First-principles data

compound & symmetry & theory & result \\
\hline
ZrTiNi$_{2}$Si$_{2}$ & R3m & OFR2 & volume 15 Å³/atom \\
SnMo$_{3}$S$_{2}$Se$_{6}$ & P3m1 & r2SCAN+D3(BJ) & density 6.255 g/cm³; mean distance to the nearest neighbour 2.545 Å; lattice constant a 3.340 Å; lattice constant c 25.95 Å; mean distance from the Sn site to its 6 nearest neighbours 2.706 Å \\
Ru$_{6}$Al$_{5}$Sn & Cmmm & DFT (PBEsol) & volume 14 Å³/atom \\
Co2Ag2Ir3 & Cm & DFT (PBEsol) & formation energy 0.3 eV/atom \\